Calculated properties

Task: estimate the r2SCAN+U result for CoBa3Sb2O9 (P-3m1, trigonal) (at 300 K).
Answer: lattice thermal conductivity (a) 4.7 W/(m K), lattice thermal conductivity (b) 4.7 W/(m K) and lattice thermal conductivity (c) 4.2 W/(m K)

Task: estimate the r²SCAN result for Al3Na4Ge3O12Br (P-43n, cubic) (at 600 K).
Answer: lattice thermal conductivity 2.0 W/(m K), isotopically pure lattice thermal conductivity 2.0 W/(m K), lattice thermal conductivity in 100 nm grains 1.5 W/(m K), lattice thermal diffusivity 0.88 mm²/s, isochoric heat capacity 2.30 MJ/(m³ K) and heat capacity weighted anharmonic linewidth percent of frequency 5.3

Task: estimate the r2SCAN+U result for Mo2VCrO6 (R3, rhombohedral) (at 300 K).
Answer: lattice thermal conductivity 26 W/(m K), isotopically pure lattice thermal conductivity 26 W/(m K), lattice thermal conductivity in 100 nm grains 13 W/(m K), lattice thermal diffusivity 9.0 mm²/s, isochoric heat capacity 2.84 MJ/(m³ K) and heat capacity weighted anharmonic linewidth percent of frequency 0.77

Task: estimate the r²SCAN result for CrAsTe (Pca21, orthorhombic) (at 600 K).
Answer: lattice thermal conductivity (a) 6.8 W/(m K), lattice thermal conductivity (b) 6.3 W/(m K) and lattice thermal conductivity (c) 7.1 W/(m K)

Q: What does r2SCAN+U give for FeIn2PuO8 (Cmmm) (at 300 K)?
A: The lattice thermal conductivity is 6.4 W/(m K), the isotopically pure lattice thermal conductivity is 6.4 W/(m K), the lattice thermal conductivity in 100 nm grains is 4.4 W/(m K), the lattice thermal diffusivity is 2.5 mm²/s, the isochoric heat capacity is 2.61 MJ/(m³ K) and the heat capacity weighted anharmonic linewidth percent of frequency is 5.4.

Task: estimate the r²SCAN result for magnesium orthostannate (Mg2SnO4) (Pbam, orthorhombic) (at 300 K).
Answer: lattice thermal conductivity 10 W/(m K), isotopically pure lattice thermal conductivity 11 W/(m K), lattice thermal conductivity in 100 nm grains 7.1 W/(m K), lattice thermal diffusivity 3.7 mm²/s, isochoric heat capacity 2.80 MJ/(m³ K) and heat capacity weighted anharmonic linewidth percent of frequency 2.0

Q: What does r²SCAN give for AuMgF5 (P-1, triclinic) (at 300 K)?
A: The lattice thermal conductivity (a) is 5.1 W/(m K), the lattice thermal conductivity (b) is 4.6 W/(m K) and the lattice thermal conductivity (c) is 4.6 W/(m K).

Q: What does r²SCAN give for ZnCdMg14O16 (P4/mmm, tetragonal) (at 600 K)?
A: The lattice thermal conductivity (a) is 7.8 W/(m K), the lattice thermal conductivity (b) is 7.8 W/(m K) and the lattice thermal conductivity (c) is 7.9 W/(m K).